First-principles data

CaSbS2I (No. 12)
functional: r2SCAN+rVV10 shifted to the HSE06 gap
refractive index at 589 nm (at 37° from c): 2.63
refractive index at 589 nm (at 41° from a): 2.90
refractive index at 589 nm (along b): 3.10